DFT results

HSEsol gives TaNb3Mo4 (Pmm2) a density of states within about 0.2 eV of the Fermi level of 0.758 states/eV per atom.